Computed values

| Compound | Space group | Case | Method | Remark | Result | experimental value |
|---|---|---|---|---|---|---|
| BeCuGaSe3 | Cc | -0.5% biaxial strain in the (001) plane | DFT-PBEsol | doubtful | hole eff. mass (directional harmonic avg.) 0.319 m_0 | - |
| CsBrCl2 | P63/mmc | +2% biaxial strain in the (0001) plane | DFT-r2SCAN | doubtful | hole eff. mass (directional harmonic avg.) 2.265 m_0 | - |
| MgCN2 | R-3m | -3% uniaxial strain along [0001] | DFT-r2SCAN | - | hole eff. mass (directional harmonic avg.) 1.151 m_0; total energy per atom referenced to zero strain 11.24 meV per atom; σ_uniaxial (tensile > 0) -10.83 GPa | - |
| monoclinic benzene (C6H6) | - | -1.5% biaxial strain in the (001) plane | r²SCAN+D3(BJ)-ATM | doubtful | hole eff. mass (directional harmonic avg.) 2.429 m_0 | - |
| CdBH5 | C2/c | -1.5% biaxial strain in the (001) plane, other dimensions held | DFT (LDA) | - | hole eff. mass (directional harmonic avg.) 0.955 m_0 | - |
| PbGe2Se2Te | P3m1 | - | rMS-RPBEl | doubtful | hole eff. mass (directional harmonic avg.) 0.142 m_0 | - |
| C4H10N2O4 | Pccn | -1% biaxial strain in the (010) plane | HISS | doubtful | hole eff. mass (directional harmonic avg.) 2.879 m_0 | - |
| ordered Sr0.5Ca0.5S2 | P4/nbm | - | BLYP+D3 | - | hole eff. mass (directional harmonic avg.) 0.481 m_0 | - |
| YHBrI | P-3m1 | - | MS-B86bl | - | hole eff. mass (directional harmonic avg.) 1.056 m_0 | - |
| ZrSnPtS6 | P-31c | - | GLLB-SC | - | hole eff. mass (directional harmonic avg.) 1.481 m_0 | - |
| P | R-3m | at 2 GPa | SCAN+rVV10 | - | hole eff. mass (directional harmonic avg.) 1.188 m_0 | P (black phosphorus, Cmce) at ambient pressure: hole mass = 0.222 m_e (single crystal, cyclotron mass, field perpendicular to ac plane, 1.3-3.2 meV, cyclotron resonance) |
| Ba4SbBr5 | C2/m | - | GLLB-SC | - | hole eff. mass (directional harmonic avg.) 1.700 m_0 | - |